Calculations on Co3CaB2 in P6/mmm, no. 191 with r2SCAN yield a resistivity times mean free path along worst axis of 22.2 ×10⁻¹⁶ Ω m².
Calculations on SnAg2BaSb2 in P-3m1, no. 164 with r2SCAN+rVV10 yield a colour CIELAB (L*) of 81, a colour CIELAB (a*) of 1, a colour CIELAB (b*) of 1 and a colour CIELAB (C*) of 1.
Calculations on Pt2Sr6N in P2_1/c, no. 14 with r2SCAN yield a field gradient Vzz (N) of 1.22 ×10²¹ V/m², a field gradient's asymmetry (N) of 0.33, a quadrupole coupling size (N) of 0.604 MHz and a highest NQR line (N) of 0.503 MHz.
Calculations on Ba2CeCrO6 in I4/mmm with r2SCAN+U yield an electrons per atom (filled shells, Ba 5p) of 5.9, a band centre from the valence band top (filled shells, Ba 5p) of -11.25 eV, an electrons per atom (filled shells, Ce 5d) of 1.7, a band centre from the valence band top (filled shells, Ce 5d) of -3.18 eV, an electrons per atom (filled shells, Ce 4f) of 0.9 and a band centre from the valence band top (filled shells, Ce 4f) of -1.88 eV.